DFT results

Q: What does BEEF-vdW on rescaled rev-vdW-DF2 geometries give for inward diffusion of N at the Si-terminated IrSi(011) surface (axes b < a < c, 1.3 N atoms/nm², from its most stable site on the surface to that up to 2.15 Å deep) (remark: not checked against measurements; a whole plane shifted sideways, so it may depend on the slab's size)?
A: The overall activation barrier E$_{a}$ (not ZPE-corrected) is 2.02 eV.

Q: What does r2SCAN + Landauer transport give for hydrogen in the core of the Σ = 19 (116)[1-10] symmetric tilt CSL boundary in bcc molybdenum (interstitial, 3.27 solute atoms per nm²) (remark: this method missed its lab check on pure metals' clean boundaries; may not be converged)?
A: The segregation-induced change in GB specific resistance is -0.037 fΩ m², the resistance-area product is 0.814 fΩ m², the average electron reflection coefficient is 50.2 % and the G/A (Landauer) is 0.6170 ×10¹⁵ S/m².

Task: estimate the PBEsol result for off-center substitutional F at the Al site in CuAl in C2/m (the 4i Al site whose nearest neighbor is Cu at 2.43 Å, cell with β = 125°) (remark: not checked against measurements).
Answer: E$_{f}$ − E$_{f}$,min for F sites, Cu-rich limit bounded by zero native defect formation energy 0.85 eV, E$_{f}$ − E$_{f}$,min for F sites, Al-rich limit bounded by zero native defect formation energy 1.78 eV and formation energy relative to the most stable F site, at the midpoint of the chemical potential range 1.31 eV

Task: estimate the r2SCAN result for an O atom (bonded to 2 Ga and 1 Zn; 3.08 Å from the defect) at interstitial H (charge -1; as a hydroxyl; nearest metals Zn at 2.3 Å, Ga at 2.3 Å, In at 2.6 Å, In at 2.8 Å and In at 2.8 Å) in low-density non-crystalline InGaZnO$_{4}$ (mass density 4.75 g/cm³) (remark: such values missed their lab check; a learned potential made the glass; it may ionize in a larger cell; metals trap two of the electrons, and in HSE06 such forms are almost never as stable as charge +1; includes a lasting rearrangement of the glass).
Answer: ¹⁷O quadrupolar coupling constant C_Q 6.17 MHz and η$_{Q}$ 0.51